Calculated properties

| Compound | System | Theory | Remark | Result |
|---|---|---|---|---|
| α-cristobalite SiO2(101) with 4.9 single silanols per nm² | etch step (*O)SiF3 + HF(g) → *OH + SiF4(g) (HF breaking the last Si-O back bond, with a neighbouring group of the surface as the proton's relay; once the site has reacted with 2 HF), 1.63 nm² cell | transition-state theory on rev-vdW-DF2//r2SCAN+rVV10 | r2SCAN+rVV10 missed its lab check on barriers | log10 of the rate per vacant site in s⁻¹ for barrier crossing from the gas phase, 1 Torr and 250 °C -10.5; log10 of the rate per vacant site in s⁻¹ for barrier crossing from the gas phase, 1 Torr and 600 °C -6.1; common logarithm of the elementary-step rate constant in s⁻¹ at 25 °C, referenced to the adsorbed state -19.4; common logarithm of the elementary-step rate constant in s⁻¹ at 250 °C, referenced to the adsorbed state -6.7; common logarithm of the elementary-step rate constant in s⁻¹ at 600 °C, referenced to the adsorbed state 0.1 |
| Ru(0001) with a terrace F coverage of 1.0 nm⁻² | etch step *RuF4 + *F → RuF5(g) (the Ru is an adatom, and takes F from the terrace), 1.01 nm² cell | RPBE//r2SCAN+rVV10 | not checked against measurements; its electronic state is in doubt; other bonds change too; the open-shell product is less sure | overall reaction energy to the desorbed products 2.92 eV |